DFT results

Within HSE06, a neutral As-site vacancy (V_As) in Ba2MnZn2As2O2 (I4/mmm, No. 139) (36-atom cell) is found to have a N(E) within ~0.4 eV of EF of 0.100 states/eV per atom, a total magnetization of the cell of 17.94 Bohr magnetons and a maximum spin magnetic moment on a single atom of 4.312 Bohr magnetons.